Calculated properties

[PBEsol] manganese bismuthide(11-20) slab in P63/mmc, slab thickness = 8.4 Å: net magnetic moment = 1.78 μB/atom
[PBEsol] LaMnSi2 (lanthanum manganese silicide) in Cmcm, (001) face, slab thickness = 4.0 Å: net magnetic moment = 0.85 μB/atom
[revPBE] intermetallic CoFe(010) slab in Cmme, slab thickness = 4.0 Å: net magnetic moment = 2.32 μB/atom
[r2SCAN] TiCo3, (111) film, about 8 Å thick, with Pt for the outermost Co: net magnetic moment = 0.41 μB/atom
[mBJ] CaNi2O4 in I41/a: net magnetic moment = 0.29 μB/atom
[PBE] Sr2TiRuO6 (strontium titanium ruthenium oxide) in P4/mmm: net magnetic moment = 0.07 μB/atom
[LDA] YMoSe3 (yttrium molybdenum selenide) in P3m1: net magnetic moment = 0.17 μB/atom
[PBEsol] intermetallic CoPd2Ni(110) slab in Pmm2, slab thickness = 8.5 Å: net magnetic moment = 0.83 μB/atom